Computed values

Q: What does r2SCAN+rVV10 give for a free-standing (112) slab of tetragonal (P42/nmc) HfO2 with 8 cation layers (indexed on a 3.6 × 3.6 × 5.2 Å cell, with 1 HCl taken up on each face per 36 Å² cell) (remark: not checked against measurements; the bare film is only metastable; it may have no barrier to the lower form; only metastable)?
A: The total-energy change on adsorption per HCl added to the pristine slab (negative if stabilizing) is -2.949 eV.

Q: What does one-shot HSE06 on r2SCAN+rVV10 orbitals and geometries give for an unsupported 6-cation-layer (001) slab cleaved from ferroelectric o-Hf0.5Zr0.5O2 (Pca21) (polar axis c, Hf and Zr in alternate planes, with 1 × (OH⁻ added on the positive face and H⁺ added on the negative face) per 26 Å² cell) (remark: not checked against measurements; rough, as the bare film leaves this phase)?
A: The adsorption energy ΔE_ads of H2O on the bare slab, normalized per pair of surface charges added (negative if stabilizing) is -0.324 eV.

Q: What does LDA on r2SCAN+rVV10 geometries give for a free-standing (001) film of 6 cation layers cut from polar orthorhombic (Pca21) ZrO2 (polar axis c, with 1 × (O replaced by N on the positive face and H⁺ added on the negative face) per 27 Å² cell) (remark: not checked against measurements; rough, as the bare film leaves this phase)?
A: The reaction energy ΔEr of the bare film with NH3, releasing H2O, per pair of charges placed on the faces (negative if exothermic) is 2.154 eV.

Task: estimate the LDA on r2SCAN+rVV10 geometries result for a freestanding (0001)-oriented film of wurtzite AlN (P63mc, 6 cation layers thick) (2×2 cell, with 1 × (Cl⁻ added on the positive face and H⁺ added on the negative face) per 33 Å² cell, faces named by its polarization as cut) (remark: not checked against measurements; the film left that phase as it relaxed, and what it became depends on the search; the bare film is only metastable).
Answer: adsorption energy ΔE_ads of HCl on the bare slab, normalized per pair of surface charges added (negative if stabilizing) -8.426 eV

Q: What does PBEsol on r2SCAN+rVV10 geometries give for a freestanding (0001)-oriented film of wurtzite ZnO (P63mc, 6 cation layers thick) (2×2 cell, with 4 × (F⁻ added on the positive face and H⁺ added on the negative face) per 36 Å² cell) (remark: not checked against measurements; the relaxation didn't fully converge; unsure, as the film's gap is nearly or fully closed in r2SCAN+rVV10; without spin, though a triplet is lower in r2SCAN+rVV10; includes the effect of the field from its faces' net charge; the bare film is only metastable)?
A: The adsorption energy ΔE_ads of HF on the bare slab, normalized per pair of surface charges added (negative if stabilizing) is -0.860 eV.

Task: estimate the LDA on r2SCAN+rVV10 geometries result for a (001)-cut slab of θ-Al2O3 (C2/m) with 6 cationic layers and vacuum on both sides (indexed on a 11.8 × 2.9 × 5.6 Å cell, 2×1 cell, with 2 NH3 taken up on each face per 34 Å² cell) (remark: not checked against measurements).
Answer: total-energy change on adsorption per NH3 added to the pristine slab (negative if stabilizing) -2.156 eV